DFT results

compound & space group & system & method & remark & result & experiment \\
\hline
Ti3Nb3W2Al4 & I4/mmm & - & TPSS & - & DOS near EF (about ±0.4 eV) 0.760 states/eV per atom & - \\
palladium monosilicide & Cmcm & - & r2SCAN-L & - & formation energy per atom -0.24 eV atom⁻¹ & PdSi (Pnma): formation enthalpy = -57.8 kJ/mol \\
LiZnPO4 & I-4 & -0.5% uniaxial strain along [100] & MACE-MPA-0 (machine-learned potential) & - & ΔE vs. the undeformed cell 0.059 meV per atom; applied uniaxial stress (σ > 0 for tension) -0.298 GPa & - \\
Cs₂TiBr₄Cl₂ & I4/mmm & using the Rb₂TiBr₄Cl₂ cell parameters & DFT-r2SCAN & - & static dielectric constant ε0 6.5 & - \\
Cd₃SeTe₂ & P3m1 & - & DFT-HSE06 & doubtful: it includes the strain energy of another functional's geometry & formation energy per atom -0.63 eV atom⁻¹ & - \\
TiSTe & P-6m2 & on the lattice of MoSTe & r2SCAN+D3(BJ) & doubtful & magnetic moment 0.12 μ_B/atom & - \\
magnesium silicon arsenide & Pna2₁ & - & DFT-r2SCAN & - & formation energy per atom -0.42 eV atom⁻¹ & - \\
Zr4Cd & I4/mmm & - & MACE-MPA-0 (machine-learned potential) & - & bulk modulus B0 85 GPa & - \\
Be₂CuInS₄ & I4̄2m & - & r2SCAN+D4 & - & hole effective mass (harmonic mean over directions) 0.596 m_0 & - \\
Ta₄WMoCu₂ & Amm2 & - & DFT-r2SCAN & - & mass per unit volume 14.76 g/cc; average distance from each atom to its closest neighbor 2.736 Å; lattice constant a 3.269 Å; unit-cell edge length b 6.088 Å; c-axis length 12.79 Å; average of the 8 shortest interatomic distances from the Cu site 2.743 Å & - \\
LaCuAl₆ & P4/mmm & - & PET-MAD-S 1.6 (machine-learned potential) & - & C44 50.19 GPa; Hill-averaged Poisson ratio 0.253; vL (polycrystal) 6.028 km/s; polycrystalline transverse sound velocity 3.466 km/s; Debye characteristic temperature from elastic data 429.0 K & - \\
ZrPt6Si4 & P-6m2 & - & PET-OMat-S (machine-learned potential) & without LO-TO splitting & top zone-centre optical mode 431 cm^-1 & - \\